Computed values

RPBE run on Sn diffusion along the (10-12)[1-210] symmetric tilt grain boundary in hcp Ru (remark: the same calculation in r2SCAN missed its lab check) finished: Em of the substitutional Sn–Ru vacancy pair along [1-210] = 2.50 eV, Em of the substitutional Sn–Ru vacancy pair along [10-1-1] = 3.03 eV